Formula	Symmetry	Case	Theory	Remark	Result
Au₅In₆Sb₄	P1	neutral vacant Au site (site 5 of 5), 30-atom cell	DFT (r2SCAN)	-	density of states N(E) averaged over approximately EF ± 0.4 eV 0.378 states/eV per atom
Hf₄SnSe₈Te₂	P3m1	-	rVV10	-	density of states N(E) averaged over approximately EF ± 0.4 eV 0.170 states/eV per atom
Ba6RhSb2	P31m	neutral Ba vacancy (11-fold site), 27-atom cell	rev-vdW-DF2	doubtful: a label or description may not fit the structure that was computed	density of states N(E) averaged over approximately EF ± 0.4 eV 0.756 states/eV per atom
VPt3	Pm-3m	Ga substituting for V, 1 in 8	DFT (r2SCAN)	-	density of states N(E) averaged over approximately EF ± 0.4 eV 0.823 states/eV per atom; spin polarisation in the vicinity of the Fermi level 56.13 %; net spin magnetic moment per cell 8.631 Bohr magnetons; maximum spin magnetic moment on a single atom 1.754 Bohr magnetons
CaHf4S8	R-3m	W substituting for Hf (site 1 of 2), 1 in 8	DFT (PBEsol)	-	density of states N(E) averaged over approximately EF ± 0.4 eV 0.313 states/eV per atom
Ba4AgZn	P4/mmm	-	r2SCAN+SOC	-	density of states N(E) averaged over approximately EF ± 0.4 eV 0.988 states/eV per atom
Pd₂AuSnSb	P3m1	-	BEEF-vdW	-	density of states N(E) averaged over approximately EF ± 0.4 eV 0.397 states/eV per atom
Sc2Cu2Bi	P4/mbm	neutral Sc vacancy, 30-atom cell	r2SCAN+rVV10	-	density of states N(E) averaged over approximately EF ± 0.4 eV 0.578 states/eV per atom
La₂Rh₃Zn	R-3m	substitutional Al on the Zn site, 1 in 4	DFT (r2SCAN)	-	density of states N(E) averaged over approximately EF ± 0.4 eV 0.430 states/eV per atom
A15 Mo3Pt	Pm-3n	-	MS-B86bl	-	density of states N(E) averaged over approximately EF ± 0.4 eV 1.010 states/eV per atom
Pt₂AuTe₃	P-3m1	substitutional Se on the Te site, 1 in 18	optPBE-vdW	-	density of states N(E) averaged over approximately EF ± 0.4 eV 0.403 states/eV per atom
HfZr₂Ti₄N₇	R3m	substitutional Pb on the Ti site (site 1 of 4), 8.33% Pb	DFT (PBEsol)	doubtful: this method may have relaxed the cell to another structure than the given one	density of states N(E) averaged over approximately EF ± 0.4 eV 0.405 states/eV per atom
Sr3Ag2In9	C2/m	neutral H interstitial, 28-atom cell	optB88-vdW	-	density of states N(E) averaged over approximately EF ± 0.4 eV 0.312 states/eV per atom
TaW3SSe7	Cm	neutral W-on-Se antisite (site 1 of 7), 24-atom cell	DFT (r2SCAN)	-	density of states N(E) averaged over approximately EF ± 0.4 eV 0.392 states/eV per atom
Rh₂InSi	P4/mmm	substitutional Sn on the In site, 1 in 8	DFT (r2SCAN)	-	density of states N(E) averaged over approximately EF ± 0.4 eV 0.334 states/eV per atom
Ti2PdIn	P4/mmm	Co substituting for Pd, 1 in 8	DFT (PBEsol)	-	density of states N(E) averaged over approximately EF ± 0.4 eV 1.160 states/eV per atom; net spin magnetic moment per cell 0.082 Bohr magnetons; maximum spin magnetic moment on a single atom 0.223 Bohr magnetons
NbIr	Pmma	substitutional Ta on the Nb site (site 1 of 2), 1 in 12	DFT (LDA)	-	density of states N(E) averaged over approximately EF ± 0.4 eV 0.860 states/eV per atom
W₇Mo	R-3m	-	hybrid DFT (HSE06)	-	density of states N(E) averaged over approximately EF ± 0.4 eV 0.368 states/eV per atom
ZnV₂O₄	I4₁/amd	substitutional Mo on the vanadium site, 1 in 8	hybrid DFT (HSE06)	doubtful: the cell isn't fully relaxed	density of states N(E) averaged over approximately EF ± 0.4 eV 0.001 states/eV per atom; net spin magnetic moment per cell 1 Bohr magnetons; maximum spin magnetic moment on a single atom 1.816 Bohr magnetons
Ti₃Pt₂Ga	P4/mmm	-	DFT (r2SCAN)	-	density of states N(E) averaged over approximately EF ± 0.4 eV 0.881 states/eV per atom
AuCuSn₂	P1	substitutional Ga on the Sn site (site 3 of 6), 1 in 12	HISS	-	density of states N(E) averaged over approximately EF ± 0.4 eV 0.290 states/eV per atom
SrCu₂O₃	Cmmm	substitutional Bi on the Sr site, 1 in 6	DFT (PBEsol)	-	density of states N(E) averaged over approximately EF ± 0.4 eV 0.314 states/eV per atom
B2 cobalt monoaluminide	-	-	hybrid DFT (HSE06)	-	density of states N(E) averaged over approximately EF ± 0.4 eV 0.265 states/eV per atom
Y₈C₄Bi	C2/m	-	HSE12s	-	density of states N(E) averaged over approximately EF ± 0.4 eV 0.610 states/eV per atom